DFT results

Task: estimate the PET-OMat-S (machine-learned potential) result for tetragonal ordered Hg$_{0.5}$Zn$_{0.5}$Te [#115].
Answer: C$_{44}$ 24.45 GPa, ν$_H$ 0.301, longitudinal sound velocity v$_l$ (polycrystalline) 3.019 km s⁻¹, v$_t$ (polycrystal) 1.611 km s⁻¹ and Debye temperature from elastic constants 166.9 K

Task: estimate the DFT (PBEsol) result for Ba2HfRuO6 [No. 123] ((001) biaxial strain, ε = -1.6%) (remark: not the ground state).
Answer: DOS near E$_F$ (about ±0.2 eV) 0.375 states/eV per atom, spin polarization P close to the Fermi level 15.27 % and maximum atom-resolved spin moment 0.727 μB